Calculations on HfSn3O8 (P2/m, No. 10) (+2.4% equibiaxial strain in (001)) with PBE0@PBE yield a computed band gap of 3.86 eV.
Calculations on BaSrHfZrO6 (Pmmm) with HSE06@PBE yield a computed smallest direct gap of 5.346 eV.
With SevenNet-l3i5 (machine-learned potential), we obtain for InAlN2O8 (C2, No. 5) a volume of 12.1 Å3/atom.
With optB88-vdW, we obtain for AgIn (P4/mmm, No. 123) (initial space group Cmmm) an average DOS within approximately ±0.2 eV of the Fermi level of 0.351 states/eV per atom, an average Fermi velocity of 12.99 10⁵ m/s and an energy difference ΔE with respect to the P4/mmm phase of 0.24 meV per atom.